Relaxed structures from a DFT study of Mg on Zr's site next to Nb on Zr's site in ZrO2 (P21/c)

They can include metastable forms, forms that only their symmetry keeps from distorting, and reference structures, such as a clean host or a free molecule. Many lattices were held, and may come from another functional. Learned potentials proposed many of the starting structures, and made any amorphous part.

A supercell with the defect (1 Mg, 1 Nb, 96 O and 46 Zr atoms, charge -2, net moment 1 μB), relaxed in HSE06:
144
Lattice="-4.2917 -10.4497 -5.2508 4.2917 -10.4497 5.2508 -11.1685 5.2249 5.2802" pbc="T T T"
Zr -3.398 -10.25 -3.751
O -4.955 -9.117 -2.729
O -4.508 -11.78 -2.462
O -4.491 -6.582 -2.5
O -2.614 -14.771 -1.834
O -2.61 -9.554 -1.833
O -7.776 -9.546 -1.821
O -2.622 -4.351 -1.832
Zr -6.065 -10.676 -1.507
Zr -6.04 -5.437 -1.526
Zr -3.814 -13.282 -1.094
Zr -8.967 -8.056 -1.085
Zr -3.808 -8.073 -1.101
O -2.098 -17.405 -0.801
O -7.271 -12.165 -0.77
O -2.103 -12.152 -0.779
O -2.098 -6.955 -0.79
O -12.399 -6.944 -0.776
O -7.25 -6.936 -0.784
O -0.212 -19.631 -0.09
O -5.378 -14.397 -0.12
O -0.234 -14.403 -0.131
O -10.524 -9.187 -0.109
O -5.384 -9.18 -0.11
O -0.212 -9.187 -0.104
O -10.523 -3.962 -0.106
O -0.225 -3.975 -0.127
O -5.375 -3.95 -0.115
O -4.94 -11.72 0.15
O -10.074 -6.497 0.143
O -4.921 -6.492 0.128
O -3.04 -13.952 0.796
O -8.2 -8.731 0.808
O -3.058 -8.739 0.799
O -13.331 -3.542 0.809
O -8.2 -3.508 0.81
O -3.044 -3.515 0.807
Zr -1.319 -18.105 1.085
Zr -6.509 -12.851 1.119
Zr -1.31 -12.812 1.109
Zr -11.657 -7.617 1.118
Zr -6.488 -7.612 1.108
Zr -1.334 -7.626 1.107
Zr -11.658 -2.394 1.116
Zr -6.485 -2.387 1.108
Zr -1.328 -2.35 1.066
Zr 0.905 -15.452 1.521
Zr -4.223 -15.45 1.531
Zr -9.405 -10.23 1.549
Zr -4.253 -10.229 1.546
Zr -9.4 -5.005 1.545
Zr -4.243 -4.992 1.524
Zr 0.909 -4.989 1.515
Zr -4.246 0.227 1.535
Nb 0.938 -10.198 1.57
O -2.522 -16.57 1.832
O -7.684 -6.116 1.839
O -2.535 -6.123 1.837
O -7.694 -0.891 1.846
O -2.553 -11.359 1.853
O -7.692 -11.348 1.852
O -12.821 -6.125 1.873
O -2.546 -0.892 1.86
O -5.799 -14.332 2.513
O -0.648 -14.326 2.492
O -10.963 -9.101 2.523
O -5.818 -9.104 2.515
O -0.716 -9.11 2.507
O -10.961 -3.881 2.531
O -5.809 -3.881 2.514
O -0.646 -3.879 2.504
O -5.813 1.349 2.514
O -5.349 -17.017 2.763
O -10.514 -11.774 2.781
O -5.369 -11.795 2.776
O -0.201 -11.778 2.752
O -10.497 -6.563 2.774
O -5.358 -6.571 2.757
O -0.207 -6.573 2.75
O -10.512 -1.342 2.775
O -5.369 -1.342 2.768
O -8.62 -14.778 3.438
O -3.471 -14.777 3.429
O -8.637 -9.559 3.433
O -3.492 -9.557 3.434
O 1.575 -9.567 3.36
O -8.629 -4.331 3.431
O -3.481 -4.328 3.427
O -8.646 0.911 3.431
Zr -6.924 -15.901 3.738
Zr -1.758 -10.665 3.725
Zr -6.922 -5.455 3.743
Zr -1.767 -5.444 3.727
Zr -6.95 -0.215 3.74
Zr -12.077 -10.677 3.757
Zr -6.937 -10.682 3.759
Zr -12.065 -5.448 3.763
Zr -12.072 -0.224 3.755
Zr 0.478 -8.079 4.134
Zr -9.872 -13.331 4.18
Zr -4.672 -13.283 4.168
Zr 0.553 -13.242 4.165
Zr -9.828 -8.054 4.181
Zr -4.691 -8.062 4.172
Zr -9.832 -2.841 4.176
Zr -4.685 -2.842 4.176
Zr -9.884 2.454 4.167
O -8.131 -12.17 4.485
O -2.967 -12.163 4.475
O 2.218 -12.188 4.477
O -8.101 -6.964 4.453
O -2.968 -6.94 4.465
O -8.125 -1.721 4.479
O -6.236 -9.195 5.147
O -1.098 -9.176 5.138
O -6.253 -3.96 5.14
O -10.944 -11.717 5.403
O -5.791 -11.728 5.401
O -0.636 -11.71 5.388
O -10.916 -6.498 5.399
O -5.792 -6.492 5.382
O -0.645 -6.477 5.385
O -10.94 -1.277 5.405
O -5.797 -1.275 5.402
O -10.835 3.864 5.506
O 1.235 -8.734 6.042
O -9.065 -8.761 6.057
O -3.912 -8.727 6.057
O -9.082 -3.52 6.059
O -3.919 -3.517 6.058
O -9.04 1.689 6.06
Zr -7.388 -7.563 6.411
Zr -2.202 -7.603 6.36
Zr -7.351 -2.397 6.39
Zr -5.121 -10.21 6.804
Zr -5.155 -5.022 6.831
O -8.626 -6.143 7.03
O -8.555 -11.362 7.114
O -3.391 -6.117 7.1
O -8.558 -0.908 7.117
O -6.697 -9.105 7.781
O -6.649 -3.834 7.759
O -6.203 -6.564 7.997
Mg -7.864 -5.392 8.907
